Calculated properties

formula & space group & case & functional & remark & result \\
\hline
C5Ta4Zr & I4/mmm & W atom occupying a Ta lattice site (site 2 of 2), site fraction 1/20 & r²SCAN & - & substitution energy E_sub 1.9 eV \\
GaNiPu & P31m & Ca atom occupying a Pu lattice site, site fraction 1/9 & rVV10 & not the ground state & density of electronic states g(E) within roughly 0.4 eV on either side of the Fermi level 1.812 states/eV per atom; spin polarisation near the Fermi level 67.92 %; net spin magnetization integrated over the cell 39.42 Bohr magnetons; highest spin magnetic moment among all atomic sites 4.939 Bohr magnetons \\